Crystal & Symmetry & System & Method & Remark & Result & measured \\
\hline
Al(C2H5)3F on the mixed aluminum/iridium-terminated IrAl (110) surface & - & - & RPBE//rev-vdW-DF2 & the same calculation in rev-vdW-DF2 missed its lab check; a bond is so stretched that an adsorbate may be little more than its pieces & reaction energy to form it from solid aluminum and gaseous CH4, HF and H2 3.77 eV & - \\
tetragonal hafnium dioxide & - & substitutional As on the O site & DFT-HSE06 & a further charge may be stable; not checked against measurements & upper limit of the stable charge-state range 7 e; lowest stable charge state -1 e & - \\
interstitial F in a non-crystalline In-Ga-Zn mixed oxide (In:Ga:Zn = 1:2:1 by moles of metal) & - & site where it relaxes to a fluoride ion in charge state -1, F coordinated to two Ga atoms at 1.94 and 2.03 Å, E_F at the CBM, relative to ½F2 & DFT-HSE06 & a learned potential made the glass; not checked against measurements; one site in one model & formation energy in charge state -1 -3.68 eV & - \\
anatase-phase TiO2 in which tellurium replaces 1 of the titanium atoms in 16 formula units & - & fully relaxed, P-4m2, axes of the ideal anatase cell, a ≤ b & DFT-PBEsol & the same calculation in PBEsol on the r2SCAN+rVV10 structure missed its lab check; functionals give different space groups; the gap is narrow, which makes responses unsure & high-frequency dielectric constant along a 7.44; electronic dielectric constant ε_∞ along b 7.44; optical-frequency dielectric constant for E ∥ c 6.66 & - \\
bare Si(100), with buckled dimers (p(2×2)) & - & surface Si atom (bonded to 3 Si, and to Zn of the adsorbate; 0.2 Å below the adsorbate-free surface's top heavy atom) beside reacted ZnMe2 (split into CH3Zn (on Si) and CH3 (on Si)), coverage 0.85 per nm² & r2SCAN on r2SCAN+rVV10 geometries & other products may be lower & Bader charge on Si in the ground state -0.03 e; Bader charge of Si with the core hole (hole charge included) -1.29 e & - \\
P-doped wurtzite GaN (4.17% anion substitution) & - & relaxed lattice, Ga48P2N46 simulation cell & DFT (LDA) & the same calculation in r2SCAN+rVV10 missed its lab check & optical dielectric constant normal to the c-axis 5.93; extraordinary component of the high-frequency dielectric tensor, E ∥ c 6.18 & - \\
β-Ga2O3 & C2/m & As on O's site, on the O site with 3 Ga neighbours at a mean 1.91 Å, net spin 0 μB at charge +1 and 1 μB at charge 0, in a metastable form at charge +1 & HISS & a lower electronic state was found; one charge is never the lowest (negative U); the host also self-traps holes; such values missed their lab check & vertical emission energy for recombination of a valence band hole with the defect in charge state 0 1.60 eV & - \\
aqueous-phase reaction of HF2⁻ with GeF3-GeH3 (Ge cluster model) that breaks the Ge-Ge bond & - & 3 extra explicit H2O, [etchant] = 1 M, associative pathway & PBE0-D3(BJ)/SMD//B3LYP-D4 & this method missed its lab check & G(TS4) − G(separated reactants) at 25 °C (TS4 involving 2 H transfers) 122.7 kJ/mol; relative free energy of the product complex (PC) at 25 °C, with the sum of the isolated reactants set to zero 7.5 kJ/mol & - \\
amorphous 1:3:6 indium-gallium-zinc oxide & - & Zn atom (bonded to 6 O; 3.48 Å from the defect) at an O vacancy (charge 0; the missing O was bonded to 2 In, 1 Ga and 1 Zn; nearest metals Zn at 1.8 Å, In at 1.8 Å, Ga at 2.3 Å, In at 2.6 Å and Zn at 3.3 Å) & HSE06 on r2SCAN geometries & such values missed their lab check; a learned potential made the glass; it may ionize in a larger cell; the sign means little, as η is near 1 & ⁶⁷Zn quadrupolar coupling constant C_Q -20.6 MHz & - \\
loss of a neutral Hf atom on electron ionization of gaseous Hf(OH) to leave OH⁺ and 2 free electrons & - & - & B2GP-PLYP-D3(BJ)//ωB97X-D3(BJ) & not checked against measurements; an atom's spin-orbit lowering may be too small & 0 K thermochemical limit for the reaction 18.61 eV & - \\
2H-tungsten disulphide & - & substitutional Al on the W site & r2SCAN+rVV10 & the spin is unsure & unpaired-spin count for q = -2 1; unpaired-spin count for q = -3 0.0; Al local moment for q = -2 (PAW sphere) 0.00 μB & - \\
cobalt monosilicide (CoSi) & P213 & (301) surface plane, outer planes as cut: Co/Co/Co/Si at depths of 0.0/0.1/0.3/0.6 Å & RPBE//rev-vdW-DF2 & not checked against measurements & electron work function 4.25 eV & CoSi (P213): work function = 4.87 eV (polycrystal) \\
Al–Y co-doped polar o-phase Hf0.5Zr0.5O2 (Pca2_1) with Al on 6.25% and Y on 6.25% of cation sites, compensated by vacancies on 3.12% of O sites & - & stress-free, Hf14Zr14Al2Y2O62 SQS supercell, one configuration & r2SCAN+rVV10 & - & mass per unit volume 7.759 g/cc; ω_eff of the polar phonons 276 cm-1 & - \\
interstitial B atom at the Ti(0001)/CoSi2(111) coincidence interface with Si termination on the CoSi2 side & - & areal solute density 1/0.86 nm⁻², commensurate 7:12 surface cells, θ = 10.9°, ε(Ti) = -2.2%, -2.2% & RPBE & the same calculation in r2SCAN missed its lab check; an idealized interface, with no sites tried inside the Ti; the partner has distorted; the fracture surfaces are metastable; the interface was relaxed in a higher electronic state; the conductor would break within itself first & change in Griffith work of interfacial separation per solute atom (Rice-Wang, negative if embrittling), solute on the titanium fracture surface -0.22 eV & - \\
a-Ga-Zn-O (cation ratio Ga:Zn = 1:2) & - & O atom (bonded to 4 Zn; 3.74 Å from the defect) at an O vacancy holding one H (charge +1; as H on metal; the missing O was bonded to 2 Ga and 1 Zn; nearest metals Ga at 1.7 Å, Zn at 2.9 Å, Ga at 3.0 Å, Zn at 3.4 Å and Zn at 3.4 Å) & DFT-r2SCAN & such values missed their lab check; a learned potential made the glass & electric quadrupole coupling constant C_Q of the O-17 nucleus 4.41 MHz; EFG tensor asymmetry 0.13 & - \\
amorphous MoO3 with 4.1 OH per nm² (a model of molybdenum's native oxide) & - & reaction [C2H3O2]* + HfCl4 → Cl* + [C2H3O2]HfCl3* at a full inhibitor layer of acetic acid (bound by AcOH + OH* → C2H3O2* + H2O; 4.1 per nm²), 1.46 nm² cell, gas at 10 Pa & transition-state theory on r2SCAN+rVV10 & not checked against measurements; a lower path may exist; a structure isn't fully relaxed; from a constrained structure, not a true saddle; one patch of a glass that a learned potential made; other bonds change too; the reference layer relaxed to a lower form; with estimated vibrations & Arrhenius activation energy for reaction from the adsorbed state (250 °C) 0.89 eV; log10 of the prefactor of the reaction from the adsorbed state in s⁻¹ at 250 °C 13.1; base-10 logarithm of the unimolecular rate constant from the adsorbed state in s⁻¹ at 250 °C 4.5; log10(forward TOF / s⁻¹) at 250 °C, without the back reaction 3.8 & - \\